DFT results

- pristine (10-10)-oriented slab of wurtzite-phase ZnO, surface Zn atom (bonded to 3 O, and to S of the adsorbate; 0.1 Å above the adsorbate-free surface's top heavy atom; Zn-O 1.91 to 2.01 Å, Zn-adsorbate S 2.43 Å) beside reacted H2S (split into SH (on Zn) and H (on O)), coverage 0.75 per nm²: r²SCAN ΔSCF on r²SCAN+rVV10 geometries (remark: its lab check passed, but had no case like this; its calibration, in a metal, may not carry over; other products may be lower) EB(Zn 2p3/2) (adsorbate-free surface E_vac = 0, calibrated to one experimental line) 1026.31 eV